Calculated properties

* the reaction Ni(Me-amd)2(g) + 2/5 (CH3)3CNH2(g) → Ni(s) + 16/5 CH3NHCHCH2(g) + 3/5 N2(g), Me-amd: N,N'-dimethylacetamidinate: optB88-vdW//rev-vdW-DF2 (remark: this method missed its lab check, putting depositions too far uphill) electronic reaction energy ΔEr 1.10 eV, ΔG_rxn (200 °C, each gas at 1 bar) -0.78 eV, ΔG_rxn (300 °C, each gas at 1 bar) -1.15 eV, ΔG_rxn (400 °C, each gas at 1 bar) -1.52 eV
* reaction Rh(hfac)(CO)2(g) + 7/4 O3(g) → Rh(s) + 5/4 CF4(g) + 23/4 CO(g) + 7/4 O2(g) + HF(g), hfac: hexafluoroacetylacetonate: r2SCAN+rVV10//rev-vdW-DF2 (remark: this method missed its lab check, putting depositions too far uphill) electronic reaction energy ΔEr -2.11 eV, ΔG_rxn (200 °C, each gas at 1 bar) -7.65 eV, ΔG_rxn (300 °C, each gas at 1 bar) -8.71 eV, ΔG_rxn (400 °C, each gas at 1 bar) -9.76 eV